First-principles data

PET-MAD-S 1.6+D3(BJ) (machine-learned potential) predicts that orthorhombic Al3B2As5 (Imm2) ((100) plane strained biaxially by -3%) has a lowest optical phonon at the zone centre (negative if imaginary) of 82.41 cm⁻¹.
LDA gives monoclinic Sr2GaBiO6 (C2/m) an energy of formation of -2.5 eV/atom.
PET-OMat-S (machine-learned potential) gives tetragonal cadmium cyanamide (I-4m2) a lowest optical phonon at the zone centre (negative if imaginary) of 120.0 cm⁻¹.
r2SCAN gives orthorhombic Sc2ZrIn (Pmm2) a volume of 23 Å³/atom.